PET-MAD-S 1.6+D3(BJ) (machine-learned potential) predicts that half-Heusler NiYSb (ε_biax = -3.6% in the (001) plane, all other strains zero) has an energy relative to the unstrained cell of 45.62 meV/atom and a mean in-plane stress, positive in tension of -10.80 GPa.
DFT (r2SCAN) gives monoclinic AgCuGeS2Te (No. 8) (ε_biax = -1.5% in the (010) plane) an energy relative to the unstrained cell of 3.655 meV/atom and a mean in-plane stress, positive in tension of -1.716 GPa.
DFT-PBEsol gives beta-mercury sulfide (No. 216) (ε_biax = +2% in the (001) plane) an energy relative to the unstrained cell of 2.433 meV/atom and a mean in-plane stress, positive in tension of 0.793 GPa.
DFT (r2SCAN) gives orthorhombic Al4P2AsSb (No. 38) (ε_biax = +1.5% in the (001) plane, all other strains zero) an energy relative to the unstrained cell of 5.414 meV/atom and a mean in-plane stress, positive in tension of 2.432 GPa.
PET-OMat-S (machine-learned potential) predicts that ceria (CeO2) (No. 225) (+4.5% shear deformation between [001] and [110]) has an energy relative to the unstrained cell of 4.253 meV/atom and a shear stress of 2.197 GPa.
DFT (LDA) predicts that In2Al3As2Sb3 (R3m) (-4.5% biaxial strain in the (0001) plane) has an energy relative to the unstrained cell of 47.68 meV/atom and a mean in-plane stress, positive in tension of -6.414 GPa.
DFT-PBEsol gives rhombohedral magnesium cyanamide (No. 166) (+2.25% shear deformation between [11-20] and [1-100]) an energy relative to the unstrained cell of 0.876 meV/atom and a shear stress of 1.149 GPa.
DFT (r2SCAN) gives cassiterite (tin dioxide) (uniaxial ε_[001] = +3.6%, ε⊥ = 0) an energy relative to the unstrained cell of 19.00 meV/atom and a uniaxial stress, positive in tension of 13.92 GPa.
SevenNet-l3i5+D3(BJ) (machine-learned potential) gives rhombohedral Al2ScCNO (No. 166) (+3% uniaxial deformation along [11-20]) an energy relative to the unstrained cell of 8.323 meV/atom and a uniaxial stress, positive in tension of 8.016 GPa.
MACE-MPA-0 (machine-learned potential) gives rhombohedral HgMgLi2F6 (No. 146) (+3% uniaxial deformation along [0001]) an energy relative to the unstrained cell of 1.907 meV/atom and a uniaxial stress, positive in tension of 1.630 GPa.
rev-vdW-DF2 gives rhombohedral TeSeO6 (No. 148) (+1.2% uniaxial deformation along [0001]) an energy relative to the unstrained cell of 0.801 meV/atom and a uniaxial stress, positive in tension of 2.190 GPa.
DFT (LDA) gives 1T-hafnium disulfide (No. 164) (ε_biax = +1.5% in the (0001) plane, all other strains zero) an energy relative to the unstrained cell of 5.311 meV/atom and a mean in-plane stress, positive in tension of 2.659 GPa.
GFN1-xTB (tight binding) gives cubic boron phosphide (-2% uniaxial deformation along [110]) an energy relative to the unstrained cell of 5.095 meV/atom and a uniaxial stress, positive in tension of -6.931 GPa.
rev-vdW-DF2 gives MoTe2 (P-6m2) (+1% biaxial strain in the (0001) plane) an energy relative to the unstrained cell of 2.242 meV/atom and a mean in-plane stress, positive in tension of 1.312 GPa.
PET-OMat-S (machine-learned potential) predicts that hexagonal SnAuLa (No. 186) (ε_biax = +2% in the (0001) plane) has an energy relative to the unstrained cell of 8.663 meV/atom and a mean in-plane stress, positive in tension of 2.609 GPa.
DFT (r2SCAN) gives tetragonal Al2GaInN4 (No. 121) (ε_biax = +1.2% in the (001) plane) an energy relative to the unstrained cell of 2.387 meV/atom and a mean in-plane stress, positive in tension of 2.771 GPa.
SevenNet-l3i5 (machine-learned potential) gives CoBi2O6 (P-31m) (+2.4% uniaxial strain along [0001], other dimensions held) an energy relative to the unstrained cell of 2.229 meV/atom and a uniaxial stress, positive in tension of 2.187 GPa.
DFT (r2SCAN) gives tetragonal CdRb2F2I2 (No. 139) (ε_biax = -1% in the (001) plane) an energy relative to the unstrained cell of 1.221 meV/atom and a mean in-plane stress, positive in tension of -0.691 GPa.
MACE-MPA-0 (machine-learned potential) predicts that La2TiNbGe2 (P-4m2) (+1% biaxial strain in the (001) plane) has an energy relative to the unstrained cell of 1.659 meV/atom and a mean in-plane stress, positive in tension of 1.117 GPa.
PET-OMAD-S (machine-learned potential) gives YVO4 (I41/amd) (+1% uniaxial strain along [001]) an energy relative to the unstrained cell of 1.017 meV/atom and a uniaxial stress, positive in tension of 2.450 GPa.
DFT (r2SCAN) predicts that orthorhombic Pd4Ba4Te3Se (No. 44) (ε_biax = +3% in the (010) plane, all other strains zero) has an energy relative to the unstrained cell of 23.86 meV/atom and a mean in-plane stress, positive in tension of 4.121 GPa.
DFT-PBEsol predicts that orthorhombic AlB4N5 (No. 44) (ε_biax = +1% in the (001) plane) has an energy relative to the unstrained cell of 2.604 meV/atom and a mean in-plane stress, positive in tension of 6.459 GPa.
CHGNet 0.3.0 (machine-learned potential) gives rhombohedral Rh3IrYCa (No. 160) (+1.2% shear deformation between [0001] and [1-100]) an energy relative to the unstrained cell of 0.315 meV/atom and a shear stress of 0.467 GPa.
rigid-ion Morse (force field) predicts that Sr2GeO4 (I4/mmm) (+1.5% biaxial strain in the (001) plane, other dimensions held) has an energy relative to the unstrained cell of 4.972 meV/atom and a mean in-plane stress, positive in tension of 3.847 GPa.